Calculated properties

[DFT (PBEsol)] anatase (titania), N hopping between interstitial positions, path: the lowest for long-range travel within one plane, charge -1 (remark: not checked against measurements): E_mig = 1.90 eV, migration volume (positive if pressure raises the barrier) = -0.7 Å^3, biaxial strain sensitivity of the activation energy for migration, (001) plane, tension positive = 27 meV/%, lower limit over orientations of the slope of hopping barrier versus tensile strain, uniaxial loading along [100] = -16 meV/%, (∂Em/∂ε)_max over orientations, uniaxial stress along [100], tension positive = 39 meV/%
[rev-vdW-DF2] Ni(EtCp)2 adsorbed on Ni/Si-terminated NiSi(111) precovered with 3.9 I per nm², lateral cell area: 1.54 nm²: shortest adsorbate-to-substrate C–Si bond distance = 1.97 Å, longest C–C bond in the adsorbed species = 1.55 Å, d_max(Ni-C) within the adsorbate = 2.14 Å
[DFT (r2SCAN)] monoclinic zirconium oxide [P2_1/c], Ta substitutional on Zr complexed with an O vacancy, lowest formation energy configuration for each q (remark: not checked against measurements): relaxation volume at charge +1, Fermi level at the top of the valence band = -5.9 Å^3, relaxation volume at charge +1, Fermi level at the bottom of the conduction band = -5.8 Å^3, ∂E^f/∂ε_biax, (001) plane, tensile ε > 0, q = +1, EF = VBM = 87 meV/%, formation energy change per unit tensile strain under [100] uniaxial stress, q = +1, EF at the valence band maximum = 54 meV/%
[rev-vdW-DF2//r²SCAN+rVV10] α-quartz SiO2(0001) terminated by geminal silanols at 9.7 per nm², reaction O-H* + Si2Cl6 → O-Si(SiCl3)Cl2* + HCl (first ligand exchange; SiCl3 = trichlorosilyl), lateral cell area of 1.44 nm² (remark: r2SCAN+rVV10 missed its lab check on barriers; a higher saddle may lie on the way; the saddle covers only part of the step): energy barrier measured from the adsorbed state = 0.96 eV, ΔETS with reactants at infinite separation as reference = 0.53 eV, activation energy of the reverse reaction starting from the adsorbed products = 0.92 eV, overall kinetic barrier for reaction and desorption (largest cumulative climb between any state and a later one) = 0.96 eV
[DFT (r2SCAN)] zinc-blende GaP [F-43m], O on P's site next to O on P's site, charge +2, atom: O with 3 Ga at 1.98 to 2.03 Å, part of the defect: ground-state Bader charge of O = -1.17 e
[PBEsol on HSE06 geometries] Si (silicon), substitutional In complexed with Ni at an interstitial site, net charge 0, electron spin 1/2, roughly Cs local symmetry: total net spin on indium atoms = 0.08 electrons, total net spin on nickel atoms = 0.15 electrons, total net spin on silicon atoms = 0.76 electrons
[rev-vdW-DF2] CO adsorbed on Si-terminated NiSi2(111) precovered with 15.6 Ni per nm², 1.15 nm² cell: shortest adsorbate-to-substrate C–Ni bond distance = 1.77 Å, d(C–O) in the adsorbate = 1.15 Å
[ωB97M-V//ωB97X-D3(BJ)] gaseous Cu(acac)(py), name: (acetylacetonato)(pyridine)copper (remark: not checked against measurements): AEA = 0.38 eV, vertical detachment energy of the anion = 0.55 eV
[hybrid DFT (HSE06)] SiO2 film on Si3N4, Si atom (bonded to 3 N at 1.70 to 1.74 Å and 1 Br at 2.20 Å; bonded to the added Br; 2.0 Å into the amorphous Si3N4 from the interface) at a Si dangling bond (backed by three N) with added Br (charge 0; 2.6 Å into the amorphous Si3N4 from the interface) in a stack (remark: one small model of the interface): IAO-derived net atomic charge q(Si) in the ground state = 1.35 e
[DFT (r2SCAN)] amorphous ternary oxide containing indium and zinc in a mole ratio of 1 to 3, O atom (neighbours Zn at 1.81 Å (which has 3 O), Zn at 1.88 Å (4 O), Zn at 2.06 Å (4 O), Zn at 2.07 Å (4 O); 2.76 Å from the defect) at an O vacancy (charge +2; the missing O was bonded to 1 In and 3 Zn; nearest metals Zn at 2.4 Å, In at 2.4 Å, Zn at 2.5 Å, Zn at 2.7 Å and Zn at 2.9 Å) (remark: such values missed their lab check; a learned potential made the glass): oxygen-17 quadrupolar coupling C_Q = 3.87 MHz, electric-field-gradient (EFG) asymmetry η = 0.52
[HSE06+D3(BJ)] an O vacancy near the interface of amorphous Al2O3 on monolayer WSe2, 2.1 Å into the amorphous Al2O3 from interface 1, total charge +1, reaction: H in the O vacancy → the vacancy + H on a nearby anion (remark: one path at one site in one model; may include a change elsewhere in the stack; the reactants have a lower arrangement; not checked against measurements): energy barrier from the initial state to the transition state = 2.30 eV, energy difference between final and initial states, E_f − Ei = 2.24 eV
[LC-ωPBE-D3(BJ)/SMD//B3LYP-D4 with no outer waters and a literature proton hydration energy] aqueous deprotonation with ligand loss [La(SO4)(H2O)8]⁺ → [La(SO4)(OH)(H2O)6] + H2O + H⁺, ligand, in any protonation state: sulfate (remark: the same calculation in ωB97M-V/SMD missed its lab check; the method's mean absolute error on like measurements is 4.1 log units): pKa (25 °C) = 13.3
[HSE06 ΔSCF on r²SCAN geometries] monoclinic hafnium dioxide, Si substitutional on Hf complexed with a Ti substitutional on Hf, charge 0, atom: Si with 4 O at 1.65 to 1.72 Å, part of the defect (remark: such values missed their lab check; the frozen core may make Si's shifts 10 to 20% too large): Si 2p binding energy minus that of silicon substituting for hafnium in charge state 0 = -0.09 eV
[DFT (r2SCAN)] MgO (magnesia), Ni substitutional on Mg, total magnetic moment 1 μB for q = +1 and 2 μB for q = 0 (remark: from an extrapolated curve; such values missed their lab check): relaxation energy in charge state +1, from the equilibrium geometry of charge state 0 = 1.13 eV, SHR in charge state +1, from the geometry of charge state 0 = 17
[DFT (r2SCAN)] BaF2 [Fm-3m], fluorite-type structure, in tension along [111], other stresses relaxed: effective elastic modulus of the slowest sound wave at tensile strain ε = 12.5% = 10.6 GPa
[r²SCAN on r²SCAN+rVV10 geometries] TiN(111) with NH adsorbed at 100% of the lattice positions that the next N atoms would occupy, N atom (in F2HN, which has no bond to the surface; bonded to H and 2 F; donating an H bond to N) of reacted NF3 (split into F2HN (with H from the slab, with no bond to the surface) and F (on Ti)), surface coverage 1.08 nm⁻² (remark: an idealized termination; other products may be lower; a charge-transfer final state, so the main line may lie higher): Bader charge on N in the core-hole state, including the charge of the hole = -0.15 e, change in adsorbate Bader electron population from the ground state to the core-hole state (overestimates electron transfer) = 0.88